hydrogenated amorphous SiC with 42 atomic percent hydrogen (simulated as Si40C44H60), reaction Si-CH3 + H2S → Si-SH + CH4 of one molecule with one Si-CH3 bond, at one 1.89 Å bond picked as typical, with the attacked Si bonded to 4 C, and the leaving C to 3 H and 1 Si at angles of 111°, 111° and 112° to the bond by r²SCAN on r²SCAN+rVV10 geometries (remark: not checked against measurements; the glass is a bond-switching model) => energy of the pre-reaction complex relative to the gas-phase molecule and the bare glass 1.19 eV
phosphosilicate glass with one P to eight Si (modelled as Si32P4O74), reaction P-O + H2S → P-SH + H-O of one molecule with one P-O bond, at one 1.58 Å bond picked as typical, with the attacked P bonded to 4 O, and the leaving O to 2 P at an angle of 132° to the bond by r²SCAN on r²SCAN+rVV10 geometries (remark: not checked against measurements; the glass is a bond-switching model) => energy of the pre-reaction complex relative to the gas-phase molecule and the bare glass 0.65 eV